Compound & Symmetry & Theory & Calculated VBM–CBM gap [eV] \\
\hline
Zr(SO4)2 & Pnma & G0W0 with spin-orbit coupling & 6.70 \\